DFT results

We ran hybrid DFT (HSE06) on Cr on Ge's site in rutile GeO2 (P42/mnm) (charge +1, spin 1/2, about D2h symmetry, nucleus: Ge with 6 O at 1.87 to 1.96 Å, 3.46 Å from the atom with the most spin, mean of 4 alike) (remark: the isotropic part lacks core polarization) and found that its smallest-magnitude principal value of the ⁷³Ge hyperfine tensor is -2.89 MHz, its germanium-73 hyperfine tensor eigenvalue with the middle absolute value is -2.90 MHz and its germanium-73 hyperfine interaction along the principal axis of strongest coupling is -3.63 MHz.

When the Ge–N complex (Ge_{Zr}–N_{O}) in baddeleyite (zirconia) (charge 0, spin 1/2, on the O site with 3 Zr at a mean 2.09 Å, about C1 symmetry, nucleus: Ge with 5 O at 1.86 to 2.07 Å and 1 N at 1.93 Å, part of the defect, 1.93 Å from the atom with the most spin) is calculated with hybrid DFT (HSE06) (remark: this charge is never the stable one; the isotropic part lacks core polarization), the smallest-magnitude principal value of the ⁷³Ge hyperfine tensor is 23.5 MHz, the germanium-73 hyperfine tensor eigenvalue with the middle absolute value is 23.9 MHz and the germanium-73 hyperfine interaction along the principal axis of strongest coupling is 25.2 MHz.

We ran hybrid DFT (HSE06) on Bi on Ge's site next to C on Ge's site in diamond-cubic Ge (Fd-3m) (at the measured lattice, charge 0, spin 1/2, about C3v symmetry, nucleus: Ge with 4 Ge at 2.45 to 2.46 Å, 5.88 Å from the atom with the most spin, mean of 3 alike) (remark: the isotropic part lacks core polarization) and found that its smallest-magnitude principal value of the ⁷³Ge hyperfine tensor is -6.98 MHz, its germanium-73 hyperfine tensor eigenvalue with the middle absolute value is -7.06 MHz and its germanium-73 hyperfine interaction along the principal axis of strongest coupling is -8.21 MHz.